Calculations on A-type Tm2SiO5 with r2SCAN yield a mean electron effective mass of 0.53 m_e.